At the rigid-ion Morse (force field) level, rutile-type ZrO$_{2}$ shows an energy relative to the fluorite phase of -84.21 meV atom⁻¹. At the r2SCAN level, CoSi$_{2}$ (I4/mmm) (remark: doubtful: it includes the strain energy of another functional's geometry) shows an energy relative to the fluorite phase of 425.9 meV atom⁻¹. According to PW91, polar orthorhombic HfO$_{2}$ (Pca2$_{1}$) (remark: doubtful: it includes the strain energy of another functional's geometry) has an energy relative to the fluorite phase of -54.62 meV atom⁻¹. According to r2SCAN, cotunnite SrF$_{2}$ (remark: doubtful: it includes the strain energy of another functional's geometry) has an energy relative to the fluorite phase of 29.16 meV atom⁻¹. At the SevenNet-l3i5 (machine-learned potential) level, ThO$_{2}$ (P4$_{2}$/mnm) shows an energy relative to the fluorite phase of 181.8 meV atom⁻¹.